Computed values

Within DFT-PBEsol, an Al monovacancy in Al3Li (space group Pm-3m) (remark: the same calculation in r2SCAN missed its lab check on diffusion in compounds; its lowest form is Li vacancy plus Li on Al's site) is found to have a migration barrier of 0.69 eV, an activation energy of diffusion, formation plus migration (stoichiometric crystal at 300 °C) of 1.61 eV and a saddle-point energy relative to the unreconstructed defect of 0.64 eV.
a single Rh adatom on the fcc Rh (331) surface (in a larger cell of 180 sites, ideal cut) was studied in RPBE (remark: the same calculation in r2SCAN missed its lab check), where its migration barrier (along [-110]) equals 0.57 eV.